DFT results

With RPBE, we obtain for the (01-12) surface of LiCa2Pd3 [R-3m] a ΔE_H (RPBE) of -0.57 eV.